LDA on r²SCAN+rVV10 geometries gives an isolated slab with 6 metal-atom layers built from bulk ferroelectric Pca21 Hf0.5Zr0.5O2 in the (001) orientation ([001] polar axis, layer-by-layer Hf/Zr ordering, HF adsorption on both faces (1 per face per 26 Å²), faces assigned by as-cut polarity) (remark: not checked against measurements; the film left that phase as it relaxed, and what it became depends on the search) an excess energy per surface area (mean of both faces, relative to the crystal and free HF at 0 K) of 0.339 J/m² and an energy relative to the bulk monoclinic (P21/c) phase and free HF at 0 K of 137.2 meV per cation.

HSE06 on r²SCAN+rVV10 geometries gives an isolated slab with 2 metal-atom layers built from bulk ferroelectric Pca21 HfO2 in the (010) orientation (polar c axis, optimized in-plane lattice constants, as-cut surface areas used, unpassivated) (remark: not checked against measurements; the film left that phase as it relaxed, and what it became depends on the search) an excess energy per surface area (mean of both faces, relative to the crystal) of 1.669 J/m², an energy relative to the bulk monoclinic (P21/c) phase of 1443.6 meV per cation and a magnitude of the difference between its faces' vacuum levels of 0.01 eV.

r²SCAN+rVV10 predicts that an isolated slab with 7 metal-atom layers built from bulk ferroelectric Pca21 ZrO2 in the (011) orientation (c as the polar axis, unpassivated) (remark: not checked against measurements; includes the effect of the field from its faces' net charge; it may have no barrier to the lower form; only metastable) has an excess energy per surface area (mean of both faces, relative to the crystal) of 1.950 J/m², an energy relative to the bulk monoclinic (P21/c) phase of 692.6 meV per cation and an energy above the lowest structure found for this film of 59 meV per cation.